Calculated properties

C2Mo in P6222, #180 by r2SCAN (remark: without LO-TO splitting) => highest optical phonon frequency at Γ 688 cm^-1
In3BN4 in P3m1 by PBEsol (remark: without LO-TO splitting) => highest optical phonon frequency at Γ 1156 cm^-1
FeB-type TiSi in Pnma, -0.5% uniaxial strain along [010] by PET-OMat-S (machine-learned potential) (remark: without LO-TO splitting) => highest optical phonon frequency at Γ 444 cm^-1
Cs2HgPBr6 in P4/mmm by SevenNet-l3i5 (machine-learned potential) (remark: without LO-TO splitting) => highest optical phonon frequency at Γ 216 cm^-1
CMg3Te in Pm-3m, #221, +1.2% biaxial strain in the (001) plane by PBEsol (remark: without LO-TO splitting) => highest optical phonon frequency at Γ 543 cm^-1
fluorite-type Ga2Pt in Fm-3m, #225, +0.8% biaxial strain in the (001) plane by PBE (remark: without LO-TO splitting) => highest optical phonon frequency at Γ 167 cm^-1
B2 AlNi, on the lattice of RuAl by RPBE (remark: without LO-TO splitting) => highest optical phonon frequency at Γ 223 cm^-1
Cr2N2NbTa in P4mm, #99 by PET-OMat-S (machine-learned potential) (remark: without LO-TO splitting) => highest optical phonon frequency at Γ 561 cm^-1
B4Sb3P in P-43m by PBE (remark: without LO-TO splitting) => highest optical phonon frequency at Γ 653 cm^-1
As2BIn in P-4m2, #115 by r2SCAN (remark: without LO-TO splitting) => highest optical phonon frequency at Γ 582 cm^-1
CdCl2 in Fm-3m, #225 by PBE+D3(BJ) (remark: without LO-TO splitting) => highest optical phonon frequency at Γ 200 cm^-1
As2S2Sc2Zr in Pmmm, #47 by SevenNet-l3i5 (machine-learned potential) (remark: without LO-TO splitting) => highest optical phonon frequency at Γ 264 cm^-1
hunchunite (Au2Pb), +1.6% biaxial strain in the (001) plane, other dimensions held by PET-OMAD-S (machine-learned potential) (remark: without LO-TO splitting) => highest optical phonon frequency at Γ 162 cm^-1
AlCo3Cu4 in P3m1, #156 by SevenNet-0 (machine-learned potential) (remark: without LO-TO splitting) => highest optical phonon frequency at Γ 363 cm^-1
Al2PSb in R3m by SevenNet-l3i5+D3(BJ) (machine-learned potential) (remark: without LO-TO splitting) => highest optical phonon frequency at Γ 395 cm^-1
Cd2S3SeZn2 in Pmm2, #25 by PET-MAD-S 1.6+D3(BJ) (machine-learned potential) (remark: without LO-TO splitting) => highest optical phonon frequency at Γ 318 cm^-1